Simulation summary

LDA run on C6H5BrN2 [P-1], at 1 GPa (remark: doubtful) finished: directionally averaged hole effective mass (harmonic mean) = 3.436 m0
PBEsol run on Rh4Co5Ni [P-6m2], +1% uniaxial strain along [11-20] finished: average volume per atom = 11.9 Å³/atom
HISS run on tetragonal Pt₉AuSn₂ [No. 123] finished: DOS near EF (about ±0.4 eV) = 0.569 states/eV per atom
PBEsol run on trigonal Hf₃WSi₂C₆ [No. 156] finished: average volume per atom = 13.4 Å³/atom
PBEsol run on trigonal SnHg₄S₅ [No. 156] finished: theoretical band gap = 0.00 eV
LDA run on trigonal Hf₄SnSe₆Te₄ [No. 156] (remark: doubtful: it includes the strain energy of another functional's geometry) finished: ΔHf = -0.92 eV per atom
PBEsol run on tetragonal Mn₂GeSe₄ [No. 121], -2.4% uniaxial strain along [001] finished: average electron effective mass = 0.87 m0
r²SCAN run on cubic V₁₂W₂SiGe [No. 202] finished: ΔHf = -0.21 eV per atom